compound, symmetry, system, method, remark, result
alpha-quartz germanium dioxide, "P3_121, trigonal", "antimony interstitial migration, path: the lowest for long-range travel along one line, charge +3", r2SCAN, a rival form or path lies close; not checked against measurements, energy barrier to migration with the cell volume changed hydrostatically by -1.5% 0.879 eV; energy barrier to migration with the cell volume changed hydrostatically by +1.5% 0.850 eV; E_m at -2% biaxial (001) in-plane strain 0.923 eV; E_m at +2% biaxial (001) in-plane strain 0.809 eV; E_m under [100] uniaxial stress at -1% strain (most favourable orientation) 0.920 eV; E_m under [100] uniaxial stress at +1% strain (most favourable orientation) 0.866 eV
θ-alumina, -, "tantalum interstitial migration, path: the lowest for long-range travel along one line, charge +2", r2SCAN, a rival form or path lies close; the supercell may bias an open shell's anisotropy; not checked against measurements, "energy barrier to migration with the cell volume changed hydrostatically by -1.5% 1.672 eV; energy barrier to migration with the cell volume changed hydrostatically by +1.5% 1.661 eV; E_m at +2% biaxial (001) in-plane strain 1.703 eV; diffusion barrier under uniaxial [100] loading, strain -1% 1.723 eV; diffusion barrier under uniaxial [100] loading, strain +1% 1.616 eV"
BN, F-43m, "Ni migration by the interstitial mechanism, path: the lowest for long-range travel, charge +2", r2SCAN, a rival form or path lies close; not checked against measurements, "energy barrier to migration with the cell volume changed hydrostatically by -1.5% 1.381 eV; energy barrier to migration with the cell volume changed hydrostatically by +1.5% 1.259 eV; activation energy for migration in the most favorable orientation, (001) biaxial strain of -2% 1.362 eV; activation energy for migration in the most favorable orientation, (001) biaxial strain of +2% 1.060 eV; E_m under [110] uniaxial stress at -1% strain (most favourable orientation) 1.189 eV; E_m under [110] uniaxial stress at +1% strain (most favourable orientation) 1.142 eV"
anatase titanium dioxide, -, "bromine interstitial migration, path: the lowest for long-range travel, charge +1", r2SCAN, not checked against measurements, energy barrier to migration with the cell volume changed hydrostatically by -1.5% 1.119 eV; energy barrier to migration with the cell volume changed hydrostatically by +1.5% 1.066 eV; E_m at -2% biaxial (001) in-plane strain 1.282 eV; E_m under [100] uniaxial stress at -1% strain (most favourable orientation) 1.014 eV; E_m under [100] uniaxial stress at +1% strain (most favourable orientation) 0.932 eV
InP (indium phosphide), -, "carbon interstitial migration, path: the lowest for long-range travel, charge +2", r2SCAN, a rival form or path lies close; this method missed its lab check, "energy barrier to migration with the cell volume changed hydrostatically by -1.5% 1.146 eV; energy barrier to migration with the cell volume changed hydrostatically by +1.5% 1.187 eV; activation energy for migration in the most favorable orientation, (001) biaxial strain of -2% 0.957 eV; activation energy for migration in the most favorable orientation, (001) biaxial strain of +2% 1.093 eV; E_m under [110] uniaxial stress at -1% strain (most favourable orientation) 1.082 eV; E_m under [110] uniaxial stress at +1% strain (most favourable orientation) 1.121 eV"
cubic calcium fluoride, -, "zinc interstitial migration, path: the lowest for long-range travel, charge 0", r2SCAN, an unconfirmed saddle; not checked against measurements, "energy barrier to migration with the cell volume changed hydrostatically by -1.5% 1.087 eV; energy barrier to migration with the cell volume changed hydrostatically by +1.5% 1.068 eV; activation energy for migration in the most favorable orientation, (001) biaxial strain of -2% 1.020 eV; E_m under [110] uniaxial stress at -1% strain (most favourable orientation) 1.040 eV"
cubic scandium oxide, "Ia-3, cubic", "potassium interstitial migration, path: the lowest for long-range travel, charge +1", r2SCAN, a rival form or path lies close; not checked against measurements, "energy barrier to migration with the cell volume changed hydrostatically by -1.5% 2.038 eV; energy barrier to migration with the cell volume changed hydrostatically by +1.5% 1.849 eV; activation energy for migration in the most favorable orientation, (001) biaxial strain of -2% 1.947 eV; activation energy for migration in the most favorable orientation, (001) biaxial strain of +2% 1.634 eV; E_m under [110] uniaxial stress at -1% strain (most favourable orientation) 1.906 eV; E_m under [110] uniaxial stress at +1% strain (most favourable orientation) 1.847 eV"
Au (gold), -, "diffusion of gold-site magnesium via gold vacancies, path: the lowest for long-range travel", PBEsol, a rival form or path lies close; this method missed its lab check, "energy barrier to migration with the cell volume changed hydrostatically by -1.5% 0.687 eV; energy barrier to migration with the cell volume changed hydrostatically by +1.5% 0.580 eV; activation energy for migration in the most favorable orientation, (111) biaxial strain of -2% 0.682 eV; activation energy for migration in the most favorable orientation, (111) biaxial strain of +2% 0.579 eV; E_m under [100] uniaxial stress at -1% strain (most favourable orientation) 0.607 eV; E_m under [100] uniaxial stress at +1% strain (most favourable orientation) 0.576 eV"
wurtzite beryllium oxide, -, "chromium interstitial migration, path: the lowest for long-range travel, charge 0", r2SCAN, a rival form or path lies close; the supercell may bias an open shell's anisotropy; not checked against measurements, energy barrier to migration with the cell volume changed hydrostatically by -1.5% 1.662 eV; energy barrier to migration with the cell volume changed hydrostatically by +1.5% 1.586 eV; E_m at -2% biaxial (001) in-plane strain 2.175 eV; E_m at +2% biaxial (001) in-plane strain 1.158 eV; E_m under [100] uniaxial stress at -1% strain (most favourable orientation) 1.583 eV; E_m under [100] uniaxial stress at +1% strain (most favourable orientation) 1.465 eV